Simulation summary

When MnMgSe2 in Cm, No. 8 is calculated with revPBE, the largest on-site spin moment is 4.305 Bohr magnetons.
When ordered In0.75Ga0.25N in P3m1, No. 156 is calculated with HSE06 hybrid DFT, the calculated energy gap is 0.84 eV.
We ran DFT (PBEsol) on ordered In0.625Ga0.375Se in C2, No. 5 and found that its electron effective mass is 0.29 m₀.
We ran PET-MAD-S 1.6 (machine-learned potential) on NbVC2 in P4/mmm, No. 123 (lattice fixed to that of TaNbC2) and found that its G_VRH is 126.2 GPa, its VRH-averaged elastic modulus E is 320.0 GPa, its C11 is 391.1 GPa, its C12 is 173.9 GPa, its C13 is 120.2 GPa and its C33 is 461.8 GPa.